Crystal & Symmetry & System & Functional & Theoretical E$_g$ [eV] \\
\hline
Al3N2P & Cmc21 & on the lattice of Ga3N2P & GW (G0W0@r²SCAN) & 4.06 \\
bismuth selenide (Bi$_3$Se$_4$) & R$\bar{3}$m & - & LDA & 0.00 \\